Calculated properties

PET-MAD-S 1.6 (machine-learned potential) gives Ge2Sb2SeSTe3 [#8] (remark: doubtful: the cell and its end members may not have kept one structure) a ΔH_mix relative to Ge2Sb2Se2Te3 (Cm) and Ge2Sb2S2Te3 (Cm) of 2.701 meV per atom.